Simulation summary

crystal, space group, theory, shortest Cr–neighbor distance in the first coordination shell [angstrom], distance from chromium to the furthest atom in its first coordination sphere [angstrom]
CrCoNi2B4, Pm, GGA-PBE, 2.134, 2.179